Computed values

| Formula | Method | C-C distance in the transition state (breaking bond) [Å] | Magnitude of the transition state's imaginary frequency (rigid slab) [cm-1] | Net Bader charge on the adsorbate in the transition state [e] | Zero-point correction to the forward barrier [eV] |
|---|---|---|---|---|---|
| the reaction CH3C(C)CH* → CH3CC* + CH* on Al/Ru-terminated RuAl(110) | rev-vdW-DF2 | 1.96 | 348 | -1.48 | -0.08 |
| the reaction CHCCHC* → 2 CHC* on Ir(100) | rev-vdW-DF2 | 1.84 | 372 | -0.74 | -0.09 |